| compound | symmetry | method | result |
|---|---|---|---|
| CsRb2Au3 | P4/mmm | DFT-r2SCAN | abs(CQ) for Rb 2.16 MHz; highest-frequency Rb NQR line 1.08 MHz |
| AgCrIO6 | P-31c, trigonal | DFT-r2SCAN | abs(CQ) for O 7.93 MHz; highest-frequency O NQR line 2.25 MHz |
| Mg6VO8 | Fm-3m | r²SCAN+U | abs(CQ) for V 13.2 MHz; highest-frequency V NQR line 2.81 MHz |
| Ba2BrO3Sc | P4/nmm, tetragonal | DFT-r2SCAN | abs(CQ) for Br 30.8 MHz; highest-frequency Br NQR line 15.4 MHz |
| Cl2CsIn | C2/m, monoclinic | r²SCAN+rVV10 | abs(CQ) for In 223 MHz; highest-frequency In NQR line 36.7 MHz |
| GeORb2SSe | C2/m, monoclinic | r²SCAN+rVV10 | abs(CQ) for O 5.81 MHz; highest-frequency O NQR line 1.57 MHz; Se-site Vzz 37.7 ×10²¹ V/m²; η of the EFG at Se 0.12; S-site Vzz 15.8 ×10²¹ V/m²; η of the EFG at S 0.14 |
| C3CsN3O | P2_1/c, monoclinic | DFT-r2SCAN | abs(CQ) for O 14.1 MHz; highest-frequency O NQR line 4.05 MHz |
| CaCoSr | C2/m, monoclinic | r²SCAN+rVV10 | abs(CQ) for Ca 1.95 MHz; highest-frequency Ca NQR line 0.375 MHz; Co-site Vzz -2.82 ×10²¹ V/m²; η of the EFG at Co 0.66; abs(CQ) for Co 28.7 MHz; highest-frequency Co NQR line 5.86 MHz |